trigonal Zr2HfC2N (P-3m1, No. 164) by OFR2 => formation energy -1.44 eV per atom